Simulation summary

Within HSE06, N in an interstitial position next to C in an interstitial position (Nᵢ–Cᵢ) in diamond cubic Si (charge 0, spin 1/2, about Cs symmetry, nucleus: Si with 4 Si at 2.33 to 2.36 Å, 3.15 Å from the atom with the most spin, mean of 2 alike) (remark: the isotropic part lacks core polarization) is found to have a ²⁹Si A-tensor principal component of least magnitude of -30.6 MHz, a ²⁹Si hyperfine parameter A2 (principal values ordered by magnitude) of -31.8 MHz and a largest-magnitude principal value of the ²⁹Si hyperfine tensor of -45.0 MHz.